DFT results

The reaction O-[C5H13O2Si]* + HfI4 → O-HfI3* + [C5H13O2Si]I at a full inhibitor layer of trimethoxy(propyl)silane (bound by Si(nPr)(OMe)3 + H* → SiC5H13O2* + CH4O; 2.8 per nm²), less one molecule per cell, on amorphous SiO₂ film surface with an areal OH density of 4.1/nm² (1.45 nm² supercell, gas pressure 10 Pa) was studied in transition-state theory on optB88-vdW//r2SCAN+rVV10 (remark: not checked against measurements; one patch of a glass that a learned potential made; the slab has a lower form; with estimated vibrations), where its log10 of the rate constant from the adsorbed state in s⁻¹ at 250 °C equals -7.2.